{"formula": "B2 ZrRu", "sg": "#221", "case": "under biaxial strain of -3% in the (001) plane", "xc": "WC", "density of states within about 0.2 eV of the Fermi level [states/eV per atom]": 0.356, "energy relative to the unstrained cell [meV/atom]": 37.65, "mean in-plane stress, positive in tension [GPa]": -11.93}
{"formula": "Ru3Mo", "sg": "#221", "xc": "r2SCAN", "resistivity from phonons at 300 K (in the basal plane) [μΩ cm]": 11.55, "resistivity from phonons at 300 K (along c) [μΩ cm]": 11.52, "electron-phonon coupling constant λ": 0.803, "electrons' mean free path at 300 K [nm]": 6.438}
{"formula": "Ge2SiC", "sg": "#115", "case": "-2% uniaxial strain parallel to [001]", "xc": "PBEsol", "bulk modulus [GPa]": 116}
{"formula": "cubic aluminium phosphide", "case": "-1% uniaxial strain parallel to [001]", "xc": "GFN1-xTB (tight binding)", "energy relative to the unstrained cell [meV/atom]": 0.435, "uniaxial stress, positive in tension [GPa]": -0.654}